non-crystalline HfO2 with 6.7 surface OH groups per square nanometer, reaction SiMe3(NHSiMe3) → SiMe3* + NHSiMe3* (with one of the surface's OH pulled off it and onto the Si, so that the unit has no bond to the surface; SiMe3(NHSiMe3) = hexamethyldisilazane), 1.19 nm² surface unit cell, gas-phase pressure of 10 Pa
functional: transition-state theory on r2SCAN+rVV10
remark: this method missed its lab check on sticking probabilities; a product has no bond to the surface, and might desorb; one patch of a glass that a learned potential made; the product can fall back, so it assumes a further step that takes 1 s; with estimated vibrations
log10(r_net / s⁻¹) per site at 150 °C, competing reactions neglected: -6.8
log10(r_net / s⁻¹) per site at 250 °C, competing reactions neglected: -8.6
log10(r_net / s⁻¹) per site at 350 °C, competing reactions neglected: -9.9
log10(r_net / s⁻¹) per site at 450 °C, competing reactions neglected: -10.8

clean Ru(0001) surface, reaction [C8H18O3P]H* + Ru(EtCp)2 → [C8H18O3P]Ru(EtCp)* + EtCpH (Ru(EtCp)2 = bis(ethylcyclopentadienyl)ruthenium) at a full inhibitor layer of octylphosphonic acid (bound by OctPO3H2 → PC8H18O3* + ½ H2; 5.7 per nm²), less one molecule per cell,, 1.57 nm² surface unit cell, gas-phase pressure of 10 Pa
functional: transition-state theory on rev-vdW-DF2//r2SCAN+rVV10
remark: not checked against measurements; a higher saddle may lie on the way; a product has no bond to the surface, and might desorb; an inhibitor lifts off the surface, over an unknown barrier; an unconfirmed saddle; the product can fall back, so it assumes a further step that takes 1 s; the reference layer relaxed to a lower form; the separated products may be too high; with estimated vibrations
log10(r_net / s⁻¹) per site at 150 °C, competing reactions neglected: -37.1
log10(r_net / s⁻¹) per site at 250 °C, competing reactions neglected: -32.7
log10(r_net / s⁻¹) per site at 350 °C, competing reactions neglected: -27.4

bare (100) face of TiN, reaction Ru(EtCp)(NC4H4) → C11H12NRu* + H* (by C-H scission, on the surface's metal atoms; Ru(EtCp)(NC4H4) = (ethylcyclopentadienyl)(pyrrolyl)ruthenium) at a full inhibitor layer of acetylacetone (enol) (bound by Hacac → C5H7O2* + ½ H2; 3.4 per nm²), 1.78 nm² surface unit cell, gas-phase pressure of 10 Pa
functional: transition-state theory on r2SCAN+rVV10
remark: not checked against measurements; from a constrained structure, not a true saddle; its electronic state is in doubt; the final products' energy is unknown; with estimated vibrations
log10(r_net / s⁻¹) per site at 150 °C, competing reactions neglected: -50.0
log10(r_net / s⁻¹) per site at 250 °C, competing reactions neglected: -40.7
log10(r_net / s⁻¹) per site at 350 °C, competing reactions neglected: -34.3